Calculated properties

With HSE06 ΔSCF on r2SCAN geometries, we obtain for the vacancy-scandium pair (V_C–Sc_Si) in 4H-silicon carbide (4H polytype, charge -1, on the C site with 4 Si at 1.88 to 1.90 Å and the Si site with 4 C at 1.88 to 1.89 Å, atom: C with 3 Si at 1.82 to 1.84 Å and 1 Sc at 2.15 Å, 2.1 Å from the defect) (remark: such values missed their lab check; the ground state's spin is unsure) a ΔEB(C 1s) relative to the same site in the perfect lattice of -1.39 eV and a C 1s binding energy minus its site-averaged value in the defect-free lattice of -1.42 eV.
With BEEF-vdW on rescaled rev-vdW-DF2 geometries, we obtain for Cl in a subsurface interstitial site below the mixed Si–Ti terminated (131) face of C54-phase TiSi2 (axes a < b < c, 1.4 Cl atoms/nm², most stable site 2.15–4.3 Å below the surface) (remark: the same calculation in rev-vdW-DF2 missed its lab check on pure metals; a host atom moved far off its site; metastable, as a structure with a displaced host atom lies over 1 eV lower) a solution energy E_sol of Cl relative to HCl(g) − ½ H2(g) (E_sol < 0 exothermic) of 4.92 eV and an energy difference ΔE with respect to Cl at the surface adsorption site of 6.85 eV.
With rev-vdW-DF2, we obtain for F loss from RuF5* to give RuF4* and F* on the Al-terminated (100) facet of RuAl already carrying 22.3 Ru adatoms per nm² (supercell area of 1.07 nm²) (remark: this method missed its lab check on clean surfaces' barriers; the layer rearranges into a lower form than its reference; an adsorbed state may be short-lived; it may split as it lands; the layer has a lower arrangement that the search missed; counts from the reactant's rearranged layer; the layer is metastable; further bonds break past the saddle) an energy barrier for the surface reaction from the adsorbed initial state of 0.86 eV.
Calculations on Ba on Hf's site next to W on Hf's site in monoclinic HfO2 (space group P21/c) (in its lowest form at each charge) with HSE06 (remark: the supercell may bias an open shell's anisotropy; not checked against measurements) yield a minimum principal component of the elastic dipole tensor, charge state -1, Fermi level at the valence band maximum (positive for expansion) of 15.9 eV, an intermediate principal value of the elastic dipole tensor (positive = expansive) for charge state -1, Fermi level at the VBM of 22.7 eV and a P1 in the -1 charge state for EF = Ev (elastic dipole principal values ordered P1 ≥ P2 ≥ P3, positive for dilatation of the crystal) of 40.2 eV.
With rev-vdW-DF2, we obtain for the band of the O-H stretch of weakly hydrogen-bonded OH bonded to Si (the lower in wavenumber of 2 such; 3 modes per cell) at the reacting site before the step O-H* + Si(nPr)(OMe)3 → O-Si(OMe)3* + C3H8 on (101) surface of α-cristobalite SiO2 with 4.9 Q³ silanols/nm² (1.6 nm² surface cell) a mean length of the bonds involved in the stretch of 0.981 angstrom.
Calculations on an O atom (bonded to 2 Ga and 2 Zn; 3.93 Å from the defect) at interstitial H (charge +1; as a hydroxyl; nearest metals Zn at 2.4 Å, Zn at 2.5 Å, Ga at 2.6 Å, Zn at 2.7 Å and Ga at 3.0 Å) in amorphous gallium zinc oxide with an atomic Ga:Zn ratio of 2:1 with r²SCAN (remark: not checked against measurements; a learned potential made the glass; includes a lasting rearrangement of the glass; without the cell's charged background, about 0.2 eV higher per unit of positive charge; with the core hole its sign may differ) yield a ΔEB(O 1s, initial state) with respect to the pristine-film O average of 0.67 eV and an O 1s BE shift (initial state only, same atom, defective minus pristine) of -0.16 eV.
Calculations on the reaction Cu(P(CH3)3)(acac)(g) + 11/2 O3(g) → Cu(s) + CH3C(O)CHO(g) + P(CH3)3(g) + 2 CO2(g) + 11/2 O2(g) + 3/2 H2O(g) (acac: acetylacetonate) with rev-vdW-DF2 (remark: this method missed its lab check, putting depositions too far uphill) yield an electronic contribution to the reaction energy of -17.25 eV, a ΔG_rxn (200 °C, each gas at 1 bar) of -20.43 eV, a ΔG_rxn (300 °C, each gas at 1 bar) of -21.09 eV and a ΔG_rxn (400 °C, each gas at 1 bar) of -21.73 eV.
Calculations on subsurface F (interstitial) at stepped Ir(211) (5.5 F/nm² adlayer (4 per cell), weakest-bound atom placed in its most stable position at most 2.15 Å beneath the surface, all others adsorbed) with r2SCAN+rVV10 on rescaled rev-vdW-DF2 geometries (remark: the same calculation in rev-vdW-DF2 missed its lab check on pure metals; a host atom moved far off its site; metastable, as a structure with a displaced host atom lies lower) yield an energy difference ΔE with respect to F at the surface adsorption site of 4.88 eV.